reaction CuCl* + Zn* → ZnCl* + Cu* on Cu(111) by harmonic transition-state theory on rev-vdW-DF2 (remark: this method missed its lab check on barriers; the saddle is only one stage's, and another may be higher; a lower minimum lies just before the saddle; DFT didn't follow the whole path) → log10 of the forward rate constant in s⁻¹ at 200 °C, per site at unit coverages 13.0, log10 of the forward rate constant in s⁻¹ at 300 °C, per site at unit coverages 13.0, log10 of the forward rate constant in s⁻¹ at 400 °C, per site at unit coverages 12.9